[r2SCAN+rVV10] WO3 (P-42_1m), -2.25% biaxial strain in the (100) plane: half-trace of the in-plane stress tensor (compression negative) = -1.818 GPa
[r2SCAN] Lu3LaO6 (Pmn2_1), +2% biaxial strain in the (100) plane, other dimensions held: half-trace of the in-plane stress tensor (compression negative) = 6.366 GPa
[r2SCAN] CdLiNaO2 (C2/m), +2.25% biaxial strain in the (001) plane, other dimensions held: half-trace of the in-plane stress tensor (compression negative) = 3.686 GPa
[r2SCAN] monoclinic wolframite-type WCuO4 (P2/c), +1% biaxial strain in the (010) plane (remark: not the ground state; doubtful: two programs disagree under PBEsol): half-trace of the in-plane stress tensor (compression negative) = 2.072 GPa
[r2SCAN] In2GaAlSe4 (C2), +4.5% biaxial strain in the (001) plane (remark: doubtful: two programs disagree under PBEsol): half-trace of the in-plane stress tensor (compression negative) = -0.234 GPa
[HSE06] γ′-Ni4N, +2.4% biaxial strain in the (001) plane, other dimensions held: half-trace of the in-plane stress tensor (compression negative) = 8.224 GPa
[r2SCAN] MgSr5O6 (C2/m), +3% biaxial strain in the (100) plane: half-trace of the in-plane stress tensor (compression negative) = 5.358 GPa
[PBEsol] triclinic CaGe2O5, -2% biaxial strain in the (100) plane: half-trace of the in-plane stress tensor (compression negative) = -5.896 GPa
[HSE06] Si4GeSn3 (R3m), +2% biaxial strain in the (0001) plane: half-trace of the in-plane stress tensor (compression negative) = 2.607 GPa
[r2SCAN] B7P2As3Sb2 (R3m), +3.6% biaxial strain in the (11-20) plane, other dimensions held: half-trace of the in-plane stress tensor (compression negative) = 10.93 GPa
[MACE-MPA-0 (machine-learned potential)] Ag3As11 (Cm), +1% biaxial strain in the (001) plane (remark: doubtful: a label or description may not fit the structure that was computed): half-trace of the in-plane stress tensor (compression negative) = 0.538 GPa